Computed values

When NpHF₆ [No. 12] is calculated with r2SCAN+rVV10, the distance to the next valence band of its spin is 0.34 eV and the distance to the valence top of the other spin is 2.44 eV. When CeKGeSe₄ [No. 4] is calculated with r2SCAN+rVV10, the distance to the next valence band of its spin is 0.00 eV and the distance to the valence top of the other spin is 0.96 eV. We ran r2SCAN on PdLaF₆ [No. 225] and found that its distance to the next valence band of its spin is 1.29 eV. When CoCa₂O₄ [No. 14] is calculated with r2SCAN+U, the distance to the next valence band of its spin is 0.00 eV. We ran r2SCAN on AgRu(SO4)2 [C2/m] and found that its distance to the next valence band of its spin is 0.29 eV. We ran r2SCAN on CuPdP2O7 [C2] and found that its distance to the next valence band of its spin is 0.00 eV. When FeLi₃K₂O₄ [No. 14] is calculated with r2SCAN+U, the distance to the next valence band of its spin is 0.00 eV. We ran r2SCAN+U on NiZnTe₃O₈ [No. 5] and found that its distance to the next valence band of its spin is 0.03 eV. We ran r2SCAN+rVV10 on Ru2Re(NH3)10Cl10 [C2/m] and found that its distance to the next valence band of its spin is 0.00 eV. When MgCdNp2O8 [Cmmm] is calculated with r2SCAN, the distance to the next valence band of its spin is 0.00 eV. We ran r2SCAN on Np₃CeCs₂O₁₂ [No. 166] and found that its distance to the next valence band of its spin is 0.00 eV and its distance to the valence top of the other spin is 0.04 eV. When SnIn₂NiO₆ [No. 146] is calculated with r2SCAN+U, the distance to the next valence band of its spin is 0.00 eV.